DFT results

| Formula | System | Functional | Remark | Initial-state O 1s binding-energy shift (relative to its element's mean in the defect-free film) [eV] | Initial-state O 1s binding-energy shift (relative to the same atom without the defect) [eV] |
|---|---|---|---|---|---|
| a-InGaZnO₄ at a low density of 5.24 g/cm³ | O atom (bonded to 3 In; to 3 In and 1 Zn without the defect; 3.31 Å from the defect) at an O vacancy holding one H (charge +1; as H on metal; the missing O was bonded to 2 Ga and 1 Zn; nearest metals Ga at 1.8 Å, Ga at 2.1 Å, Zn at 2.7 Å, In at 3.6 Å and In at 3.9 Å) | r²SCAN | not checked against measurements; a learned potential made the glass; without the cell's charged background, about 0.2 eV higher per unit of positive charge; with the core hole its sign may differ | -0.11 | 0.02 |
| amorphous indium gallium zinc oxide with an atomic ratio of In:Ga:Zn = 1:1:4 | O atom (bonded to 1 In and 3 Zn; 3.36 Å from the defect) at an O vacancy (charge 0; the missing O was bonded to 1 In and 3 Zn; nearest metals Zn at 1.5 Å, Zn at 1.7 Å, Zn at 1.8 Å, In at 2.3 Å and Zn at 3.3 Å) | r²SCAN | not checked against measurements; a learned potential made the glass; with the core hole its sign may differ | 0.25 | 0.01 |
| amorphous indium gallium zinc oxide with an atomic ratio of In:Ga:Zn = 5:1:3 | O atom (bonded to 2 In and 2 Zn; 2.63 Å from the defect) at interstitial H (charge -1; as H on metal; nearest metals Zn at 1.7 Å, In at 2.0 Å, In at 3.0 Å, Zn at 3.1 Å and In at 3.5 Å) | r²SCAN | not checked against measurements; a learned potential made the glass; usually not the lowest form at this charge; without the cell's charged background, about 0.2 eV higher per unit of positive charge; with the core hole its sign may differ | -0.43 | -0.11 |
| In-Zn-O in the amorphous phase (In:Zn at. ratio 5:1) | O atom (bonded to 3 In and 1 Zn; 2.84 Å from the defect) at interstitial H (charge -1; as H on metal; nearest metals In at 1.9 Å, In at 2.3 Å, Zn at 2.6 Å, Zn at 2.9 Å and In at 3.2 Å) | r²SCAN | not checked against measurements; a learned potential made the glass; usually not the lowest form at this charge; without the cell's charged background, about 0.2 eV higher per unit of positive charge; with the core hole its sign may differ | 0.18 | 0.01 |